Computed values

[transition-state theory on HSE06-D3(BJ)//r2SCAN+rVV10] NH2/OH/NH-terminated amorphous Si2N2O (1.7, 3.4 and 3.4 groups/nm², respectively), reaction O-H* + PH2(tBu) → O-PH(tBu)* + H2 (PH2(tBu) = (tert-butyl)phosphine), supercell area 1.18 nm², p_gas = 10 Pa (remark: r2SCAN+rVV10 missed its lab check on sticking probabilities; its edge-sharing tetrahedra may be unusually reactive; one patch of a glass that a learned potential made; the slab has a lower form; with estimated vibrations): log10 of the net rate per site in s⁻¹, ignoring competing reactions (150 °C) = -24.1, log10 of the net rate per site in s⁻¹, ignoring competing reactions (250 °C) = -19.6, log10 of the net rate per site in s⁻¹, ignoring competing reactions (350 °C) = -16.5, log10 of the net rate per site in s⁻¹, ignoring competing reactions (450 °C) = -14.3